Computed values

TASK gives a Si vacancy near the interface of SiO2 on 4H-SiC(1-100) (2.1 Å into the 4H-SiC from interface 2, at a site bonded to 4 C) (remark: one site in one model; shallow levels aren't counted; the defect moves or rebonds away from this site; includes a wider rearrangement of the stack) an equilibrium defect charge at EF − EV = 0, referenced to the 4H-SiC valence band of 2 e and a stable charge q for a Fermi energy at the 4H-SiC conduction-band edge of -3 e.